Computed values

crystal  symmetry  case  method  result
CdCl2-type NiCl2  No. 166  -  r²SCAN+U+rVV10  frequency of the highest phonon mode 304 cm-1; frequency of the highest longitudinal optical (LO) mode at the Γ point 297 cm-1; average phonon frequency ⟨ω⟩ 197 cm-1; Debye temperature from the mean phonon frequency 378 K; largest gap in the phonon spectrum 0 cm-1; zero-point energy (ZPE) 36.6 meV/atom
Fe2CsS3  No. 63  at 600 K  r²SCAN+rVV10  lattice contribution to the thermal conductivity parallel to a 0.55 W/(m·K); b-direction phonon thermal conductivity k_ph 0.38 W/(m·K); κ_L along c 2.2 W/(m·K)